KNaMg2H3F3 [R-3m] was studied in HSE06, where its calculated direct band gap equals 5.84 eV.
K2NiF4-type Ca₂GeO₄ was studied in HSE06, where its calculated direct band gap equals 5.61 eV.
Sc₂TeO₆ [P3̄1m] was studied in HSE06, where its calculated direct band gap equals 4.19 eV, its volumetric mass density equals 5.16 g/cm3 and its energy relative to competing phases equals 154 meV atom⁻¹.
PdPtGe₂Se₂ [P2₁] was studied in HSE06, where its calculated direct band gap equals 1.02 eV.
Y₂Th₅O₁₃ [R3m] was studied in HSE06, where its calculated direct band gap equals 4.18 eV.
spinel CdAl2O4 [Fd-3m] was studied in HSE06, where its calculated direct band gap equals 4.50 eV, its volumetric mass density equals 5.22 g/cm3 and its energy relative to competing phases equals 10 meV atom⁻¹.
Within HSE06, CsNbN₂ [I4̄2d] is found to have a calculated direct band gap of 2.70 eV.
Within HSE06, hexagonal LiIO₃ is found to have a calculated direct band gap of 5.22 eV.